Computed values

formula, theory, remark, result
film of cubic Sc₃InN(100) on cubic KZnF₃(100), r2SCAN+rVV10, this method failed a lab check: work of separation, interface separation energy 2.14 J m⁻²
W(110) on B-ended TiB2(0001) (aluminium diboride structure), r2SCAN+rVV10, -, work of interfacial separation per unit area 6.39 J m⁻²; interfacial work of adhesion (bounded above by 2γ of the metal) 6.39 J m⁻²; contact angle 51 °; interface spacing 1.77 Å
film of TiSi₂(010) (Cmcm) on monoclinic InGa₃N₄(010) [wurtzite (11-20)], r2SCAN+rVV10, this method failed a lab check: work of separation, interface separation energy 2.06 J m⁻²
TiN(001) on a WSi₂(001) substrate, r2SCAN+rVV10, -, work of interfacial separation per unit area 2.00 J m⁻²; interfacial work of adhesion (bounded above by 2γ of the metal) 2.00 J m⁻²; interface spacing 2.31 Å
film of cubic NaCl(110) on rhombohedral BaGeF₆(112̄0), r2SCAN+rVV10, -, interface separation energy 0.29 J m⁻²; minimum interfacial distance 2.33 Å; interface dipole Δ -0.02 eV
film of hexagonal VP(101̄0) on cubic RbF(100), r2SCAN+rVV10, this method failed a lab check: work of separation, interface separation energy 0.21 J m⁻²
Li(110) on TaN-ended Ta2N(10−11) (ε-Fe2N structure), r2SCAN+rVV10, -, work of interfacial separation per unit area 2.16 J m⁻²; interfacial work of adhesion (bounded above by 2γ of the metal) 1.10 J m⁻²; contact angle 0 °; interface spacing 1.44 Å
film of hexagonal La(0001) on D0a Cu₃Al(001), r2SCAN+rVV10, -, interface separation energy 2.49 J m⁻²; minimum interfacial distance 2.74 Å; ΔΦ (film relative to the substrate) -1.47 eV